Computed values

- Cs2TlVBr6 (space group Fm-3m): HSE06 hybrid DFT calculated band gap 2.30 eV
- Ag6AuMg5 (space group Immm, #71): r2SCAN meta-GGA calculated band gap 0.00 eV
- CsMg4P3 (space group P4/mmm, #123): HSE06 hybrid DFT calculated band gap 2.02 eV
- BiF6Fe (space group R-3, #148): HSE06 hybrid DFT calculated band gap 4.19 eV